Computed values

| Crystal | Space group | Functional | Result |
|---|---|---|---|
| PtGaF6 | P-1, #2 | r2SCAN meta-GGA | unsigned on-site spin magnetic moment (Pt, w/ SOC) 0.55 μB |
| Nb5VPt2 | P-4m2 | r2SCAN meta-GGA | unsigned on-site spin magnetic moment (V, w/ SOC) 1.26 μB |
| K3PbCu2F9 | P-3m1, #164 | r2SCAN meta-GGA | unsigned on-site spin magnetic moment (Cu, w/ SOC) 0.74 μB; total spin magnetic moment with spin-orbit coupling 1.99 μB per formula unit |
| CePt2GeSi | P4/nmm, #129 | r2SCAN meta-GGA | unsigned on-site spin magnetic moment (Ce, w/ SOC) 0.88 μB |